W$_{3}$MoSe$_{8}$ [Pmm2, No. 25]
functional: GGA-PBEsol
remark: doubtful
electron band mass: 0.69 m₀